Calculated properties

## amorphous La2Hf2O7, reaction Hf-O + NH3 → Hf-NH2 + H-O of one molecule with one Hf-O bond, at one 2.02 Å bond picked as typical, with the attacked Hf bonded to 6 O, and the leaving O to 2 Hf and 1 La at angles of 104° and 138° to the bond
transition-state theory on r2SCAN+rVV10 results
remark: not checked against measurements; a learned potential made the glass; other bonds change too; may be several orders of magnitude too high; the search is unsure in glasses with a metal; the attacked bond doesn't fully break; no tunnelling or back reaction
common logarithm of the rate per bond in s⁻¹ at sorption equilibrium with 1 bar of gas at 25 °C: -32.2

## Hf2Si2O5N2 in non-crystalline form, reaction Hf-O + H2 → Hf-H + H-O of one molecule with one Hf-O bond, for one typical 2.17 Å bond joining the target Hf (neighbors: 6 O, 1 N) to the leaving O (neighbors: 1 Si, 2 Hf, angles to this bond 98° and 121°)
transition-state theory on r2SCAN+rVV10 results
remark: not checked against measurements; a learned potential made the glass; other bonds change too; may be several orders of magnitude too high; the search is unsure in glasses with a metal; the attacked bond doesn't fully break; no tunnelling or back reaction
common logarithm of the rate per bond in s⁻¹ at sorption equilibrium with 1 bar of gas at 25 °C: -26.1